Simulation summary

Crystal; Symmetry; Case; Functional; Result
hexagonal CuNd₃S₇Si; P6₃; -; r2SCAN; "average Nd vibrational frequency ωav 109 cm-1; average Cu vibrational frequency ωav 143 cm-1; average Si vibrational frequency ωav 396 cm-1; average S vibrational frequency ωav 250 cm-1"
rhombohedral Ni₅O₈; R-3m; at 300 K; r2SCAN+U; "a-axis lattice thermal conductivity of a single 100 nm grain 21 W/mK; grain-interior phonon thermal conductivity parallel to b at 100 nm grain size 21 W/mK; κL ∥ c (within one 100 nm grain) 5.5 W/mK"